We ran HSE on Li on Ga's site next to Sn on Ga's site in beta-Ga2O3 (C2/m) (charge 0, spin 1/2, on the Ga site with 6 O at a mean 2.00 Å and the Ga site with 6 O at a mean 2.00 Å, about C1 symmetry, nucleus: Li with 6 O at 1.97 to 2.16 Å, part of the defect, 2.15 Å from the atom with the most spin) and found that its principal ⁷Li hyperfine value (smallest in size) is 3.53 MHz, its principal ⁷Li hyperfine value (middle in size) is -3.77 MHz and its principal ⁷Li hyperfine value (largest in size) is -4.32 MHz.
When a pair made of a missing O atom and Li on the Mg site in magnesium monoxide (Fm-3m, cubic) (charge 0, spin 1/2, about C4v symmetry, nucleus: Li with 5 O at 1.98 to 2.16 Å, part of the defect, 4.46 Å from the atom with the most spin) is calculated with HSE, the principal ⁷Li hyperfine value (smallest in size) is 4.67 MHz, the principal ⁷Li hyperfine value (middle in size) is 4.67 MHz and the principal ⁷Li hyperfine value (largest in size) is 10.1 MHz.